Computed values

Within EAM (force field), TiCo3Pt5 (space group Imm2) (remark: without LO-TO splitting) is found to have a top zone-centre optical mode of 276 1/cm.
ordered Sr0.5Ca0.5Co2O2 (space group I422) was studied in GGA-PBEsol, where its calculated band gap E_g equals 0.0 eV.
LiNbRhTl (space group F-43m) was studied in PET-OMat-S+D3(BJ) (machine-learned potential), where its bulk elastic modulus equals 146 GPa.
Within r²SCAN, Ga3PBi2 (space group P4/mmm) (at the lattice parameters of In3PBi2) is found to have a near-Fermi-level density of states (DOS, window half-width ≈ 0.2 eV) of 0.479 states/eV per atom.
Within LDA, ZrMnPd6 (space group P4/mmm) (at the lattice parameters of TaMnPd6) is found to have a total magnetic moment per atom of 0.5 Bohr magnetons per atom.
Within PET-OMAD-S (machine-learned potential), CsGeBiBr6 (space group P312) is found to have an enthalpy of formation of -1.1 eV per atom.
ordered AlP0.4As0.2Sb0.4 (space group Imm2) was studied in GGA-PBEsol, where its enthalpy of formation equals -0.3 eV per atom.
Within r2SCAN+rVV10, CBr2S4 (space group Pna21) is found to have an enthalpy of formation of -0.1 eV per atom.
In the lab, MgBi2O6 (P42/mnm) shows a band gap of 1.8 eV (approximate, n-type conducting). trirutile-type MgBi2O6 (under biaxial strain of -1% in the (001) plane) was studied in HSE, where its calculated lowest direct band-gap energy E_dir equals 1.078 eV and its median photon energy of the optical transitions equals 7.290 eV.
CdPd5AlGa (space group I4mm) was studied in HSE (remark: doubtful: it includes the strain energy of another functional's geometry), where its enthalpy of formation equals -0.8 eV per atom.
In the lab, MoB2 (phase not stated) shows a formation enthalpy of -23 kcal/mol (298 K). rhombohedral MoB2 was studied in r²SCAN, where its enthalpy of formation equals -0.4 eV per atom.
Ba2RhPdSn4 (space group Amm2) (under 3 GPa) was studied in GGA-PBEsol, where its near-Fermi-level density of states (DOS, window half-width ≈ 0.2 eV) equals 0.428 states/eV per atom.
RuBi4Br2 (space group I4/m) (under biaxial strain of +1% in the (110) plane) was studied in vdW-DF-cx (remark: doubtful: the cells may differ in a second way, such as a distortion that only some of them made, so their differences needn't come from the stated change), where its calculated lowest direct band-gap energy E_dir equals 0.632 eV.
CaIr2Pb7 (space group I4/mmm) was studied in r²SCAN, where its bulk elastic modulus equals 66 GPa.
Within HSE, W2TiMoS8 (space group P3m1) (remark: doubtful: the gap is so narrow that the bands may be crossed or inverted) is found to have a calculated lowest direct band-gap energy E_dir of 1.624 eV.
Ca3HfTiO7 (space group I4mm) (at 8 GPa) was studied in DD-PBE0, where its calculated lowest direct band-gap energy E_dir equals 4.092 eV.